{"compound": "Hf₂Au₃", "space_group": "I4/mmm", "method": "r2SCAN+rVV10", "bulk modulus B0 [GPa]": 170}
{"compound": "InS", "space_group": "Pnnm", "method": "r2SCAN's bands fitted to HSE06's (with spin-orbit coupling)", "HSE06+SOC band gap of the bands used [eV]": 2.20}
{"compound": "BaSr₃OTe₃", "space_group": "P4/nmm", "method": "DFT (r2SCAN)", "magnetic moment per atom [μB per atom]": 0.00}
{"compound": "Sr₂PtAu", "space_group": "Fm3̄m", "method": "r2SCAN+rVV10", "remark": "with spin-orbit coupling", "formation energy with respect to competing phases [meV per atom]": 72}
{"compound": "SrSn₃O₄", "space_group": "P6̄2c", "method": "r2SCAN with the gap of HSE06, with independent particles", "largest principal value of the long-wavelength refractive index n∞": 2.41, "effective single-oscillator energy [eV]": 5.1}
{"compound": "CrMnSi₄", "space_group": "P6₂22", "method": "DFT (r2SCAN)", "E_f [eV atom⁻¹]": -0.17}
{"compound": "FeTe₂(211) surface", "space_group": "Pa3̄", "method": "DFT (r2SCAN)", "surface formation energy [J/m^2]": 0.37}
{"compound": "ordered Sb₂Se₂.₅S₀.₅", "space_group": "R3̄m", "method": "hybrid DFT (HSE06)", "calculated VBM–CBM gap [eV]": 0.29}
{"compound": "SmCu₃Al₄O₁₂", "space_group": "Im3̄", "method": "r2SCAN+U", "remark": "4f moments left out", "magnetic moment per atom [μB per atom]": 0.00}
{"compound": "LaTa₃O₆", "space_group": "P6₃/mcm", "method": "DFT (r2SCAN)", "volume [Å3/atom]": 13.6}
{"compound": "Ti₄TaS₅", "space_group": "P6̄m2", "method": "isotropic Eliashberg theory in r2SCAN", "superconducting critical temperature Tc (isotropic Migdal–Eliashberg, r2SCAN) [K]": 0.0}
{"compound": "MgCoIrS₄", "space_group": "Imma", "method": "hybrid DFT (HSE06)", "calculated VBM–CBM gap [eV]": 1.57}
{"compound": "Fe₅O₆", "space_group": "P1̄", "method": "r2SCAN+U", "volume [Å3/atom]": 10.7}
{"compound": "Gd₅Sc₃O₁₂", "space_group": "I2₁2₁2₁", "method": "HSE06, on the structure from r2SCAN", "optical dielectric constant": 3.84}
{"compound": "RbNi2P2", "space_group": "C2/m", "method": "DFT (r2SCAN)", "volumetric mass density [g/cm3]": 4.41, "formation energy with respect to competing phases [meV per atom]": -54, "cohesive energy (E_coh) [eV atom⁻¹]": 3.96, "total DOS at the Fermi energy [per eV per atom]": 0.27}
{"compound": "Ga₅As₅H₅I₂BrCl₂", "space_group": "Pmn2₁", "method": "HSE06+D3", "E_f [eV atom⁻¹]": -0.40}
{"compound": "Ac₃Co₂NbO₉", "space_group": "P2₁/c", "method": "r2SCAN+U", "magnetic moment per atom [μB per atom]": 0.00}
{"compound": "CsTl₃Sn₄S₆(11̄0) surface", "space_group": "P1̄", "method": "r2SCAN+rVV10", "surface formation energy [J/m^2]": 0.28}
{"compound": "Sc₂HfN₃", "space_group": "Immm", "method": "DFT (r2SCAN)", "volume [Å3/atom]": 11.4}
{"compound": "K₂LiCoH₆", "space_group": "Fm3̄m", "method": "hybrid DFT (HSE06)", "calculated VBM–CBM gap [eV]": 4.15}
{"compound": "Mg₃Al₄C₄S", "space_group": "P6₃/mmc", "method": "DFT (r2SCAN)", "volumetric mass density [g/cm3]": 2.91, "formation energy with respect to competing phases [meV per atom]": 60, "cohesive energy (E_coh) [eV atom⁻¹]": 4.79}
{"compound": "ZnSc₂S₄(111) surface", "space_group": "Fd3̄m", "method": "DFT (r2SCAN)", "surface formation energy [J/m^2]": 0.83}
{"compound": "TaPdPt₂(100) surface", "space_group": "P2₁/m", "method": "DFT (r2SCAN)", "E_vac − EF [eV]": 5.04}
{"compound": "BSb", "space_group": "F4̄3m", "system": "carriers: electrons", "method": "PBEsol, with HSE06's band energies", "conduction-band valley factor": 10.1}
{"compound": "L-SbOF", "method": "DFT (r2SCAN)", "shear modulus [GPa]": 10, "elastic modulus [GPa]": 25}
{"compound": "TlPbZrTaO₆", "space_group": "Aem2", "method": "hybrid DFT (HSE06)", "E_f [eV atom⁻¹]": -2.41}
{"compound": "SrPt₄As₆", "space_group": "C2/c", "method": "hybrid DFT (HSE06)", "calculated minimum direct band gap [eV]": 0.52, "volumetric mass density [g/cm3]": 10.15, "formation energy with respect to competing phases [meV per atom]": -51}
{"compound": "PtHfO₄", "space_group": "Pnma", "method": "DFT (r2SCAN)", "magnetic moment per atom [μB per atom]": 0.00}
{"compound": "cubic Laves phase YCo2", "space_group": "Fd-3m", "system": "no spin", "method": "DFT (r2SCAN)", "volumetric mass density [g/cm3]": 7.84, "cohesive energy (E_coh) [eV atom⁻¹]": 4.44, "total DOS at the Fermi energy [per eV per atom]": 0.962}
{"compound": "ErZr₃Ru₄", "space_group": "Im3̄m", "method": "DFT (r2SCAN)", "remark": "4f moments left out", "magnetic moment per atom [μB per atom]": 0.00}
{"compound": "CaGa₂O₄", "space_group": "Pnma", "method": "DFT (r2SCAN)", "E_f [eV atom⁻¹]": -2.44}
{"compound": "Ag₃Cd₂In", "space_group": "P3̄m1", "method": "r2SCAN, from the Fermi surface", "⟨ωp⟩ [eV]": 7.95}